DFT results

1. Zn2ScGa3O8 [R-3m]: GGA-PBEsol hole mass (harmonic mean over directions) 1.522 m_e, shear modulus (Hill average) 75.79 GPa, Young's modulus (Hill average) 199.0 GPa, elastic constant C11 293.4 GPa, elastic constant C12 125.4 GPa
2. HfTiS₄ [C2/c, monoclinic]: r²SCAN hole mass (harmonic mean over directions) 0.657 m_e
3. Ba2AuAs [R-3m]: GGA-PBEsol (remark: doubtful) hole mass (harmonic mean over directions) 0.702 m_e
4. BaLu₂ZnSe₅ [I4/mcm, tetragonal]: GGA-PBEsol hole mass (harmonic mean over directions) 0.512 m_e, shear modulus (Hill average) 28.87 GPa, Young's modulus (Hill average) 75.02 GPa, elastic constant C11 92.06 GPa, elastic constant C12 50.41 GPa
5. Zn₂PbGeP₄ [I4̄, tetragonal]: r²SCAN hole mass (harmonic mean over directions) 0.144 m_e, highest zone-centre vibration of the computed cell 361.5 cm⁻¹, energy of mixing from ZnGeP2 and ZnPbP2 in the I-42d structure 12.51 meV/atom
6. Na₂Li₄AcScP₄ [C2/m, monoclinic]: vdW-DF-cx hole mass (harmonic mean over directions) 0.365 m_e
7. SnHfSi₂O₈ [P2/m, monoclinic]: r2SCAN+rVV10 hole mass (harmonic mean over directions) 1.526 m_e
8. PbHgBr₂I₂ [C2/m, monoclinic]: r2SCAN+D3(BJ) (remark: doubtful) hole mass (harmonic mean over directions) 0.565 m_e
9. KNaCaSn [F4̄3m, cubic]: GGA-PBEsol hole mass (harmonic mean over directions) 0.289 m_e, shear modulus (Hill average) 16.24 GPa, Young's modulus (Hill average) 39.22 GPa, elastic constant C11 39.93 GPa, elastic constant C12 13.53 GPa
10. HgZn₃Se₂Te₂ [Cm, monoclinic]: MS0 hole mass (harmonic mean over directions) 0.149 m_e
11. CsKSb₂SSe₃ [P1, triclinic]: GGA-PBEsol (remark: doubtful) hole mass (harmonic mean over directions) 3.431 m_e
12. half-Heusler TiIrAs [F4̄3m, cubic]: LDA hole mass (harmonic mean over directions) 0.427 m_e
13. CdZn₂S₃ [I4̄m2, tetragonal]: r²SCAN hole mass (harmonic mean over directions) 0.401 m_e
14. CsRbCaBr₄ [I4mm, tetragonal]: LDA hole mass (harmonic mean over directions) 1.963 m_e
15. RbIrSe₂ [R3̄m, rhombohedral]: HLE17 hole mass (harmonic mean over directions) 1.007 m_e
16. CsLaTe₂O₈ [P3̄m1, trigonal]: BEEF-vdW (remark: doubtful) hole mass (harmonic mean over directions) 3.308 m_e
17. AuAlSe₂ [P4₂/m, tetragonal]: LDA hole mass (harmonic mean over directions) 0.520 m_e, shear modulus (Hill average) 7.79 GPa, Young's modulus (Hill average) 20.78 GPa, elastic constant C11 25.77 GPa, elastic constant C12 19.64 GPa
18. Sc₂SbAsSe₆ [Pm, monoclinic]: GGA-PBEsol hole mass (harmonic mean over directions) 0.429 m_e, shear modulus (Hill average) 18.67 GPa, Young's modulus (Hill average) 47.61 GPa, highest zone-centre vibration of the computed cell 276.2 cm⁻¹, energy of mixing from ScAsSe3 and ScSbSe3 in the P21/m structure 3.483 meV/atom, Poisson's ratio (Hill average) 0.275
19. In₂Ga₃As₄Sb [Cm, monoclinic]: r2SCAN+D3(BJ)-ATM hole mass (harmonic mean over directions) 0.067 m_e
20. Al2GaB2P5 [Cm]: MS1 hole mass (harmonic mean over directions) 0.444 m_e, energy of mixing from Al3B2P5 and Ga3B2P5 in the Imm2 structure -1.283 meV/atom
21. LiGaTe₂ (lithium gallium telluride) [P4̄m2, tetragonal]: MGGAC (remark: doubtful) hole mass (harmonic mean over directions) 0.490 m_e
22. Sc₂LiCuO₄ [R3̄m, rhombohedral], 1:1 superlattice: LDA (remark: doubtful) hole mass (harmonic mean over directions) 8.454 m_e
23. HgGeF₆ [R3̄, rhombohedral]: r²SCAN hole mass (harmonic mean over directions) 3.211 m_e, shear modulus (Hill average) 13.32 GPa, Young's modulus (Hill average) 35.01 GPa, elastic constant C11 48.56 GPa, elastic constant C12 13.63 GPa
24. Zn₇SeTe₆ [R3m, rhombohedral]: LDA hole mass (harmonic mean over directions) 0.197 m_e
25. Al₅NP₄ [R3m, rhombohedral]: r²SCAN hole mass (harmonic mean over directions) 0.415 m_e
26. NaZrAsO₅ [C2/c, monoclinic]: r2SCAN+rVV10 (remark: doubtful) hole mass (harmonic mean over directions) 0.863 m_e
27. Ag₂Au₂Br₃Cl₅ [P1, triclinic]: HSE06+D3(BJ) hole mass (harmonic mean over directions) 1.198 m_e, energy of mixing from AgAuCl4 and AgAuBr4 in the C2/c structure 1.487 meV/atom
28. In3Al4P3As4 [R3m]: r²SCAN hole mass (harmonic mean over directions) 0.264 m_e
29. RbZnInBr₆ [P312, trigonal]: r2SCAN+D3(BJ)-ATM hole mass (harmonic mean over directions) 1.484 m_e
30. Sr₂Sc₂O₅ [C2/m, monoclinic]: mBJ (remark: doubtful) hole mass (harmonic mean over directions) 1.775 m_e
31. ZnAlPS [R3m, rhombohedral]: GGA-PBEsol hole mass (harmonic mean over directions) 0.357 m_e, shear modulus (Hill average) 40.61 GPa, Young's modulus (Hill average) 104.5 GPa, elastic constant C11 143.9 GPa, elastic constant C12 54.16 GPa
32. Ge₂TeS₂Se [Cm, monoclinic]: optB88-vdW hole mass (harmonic mean over directions) 1.426 m_e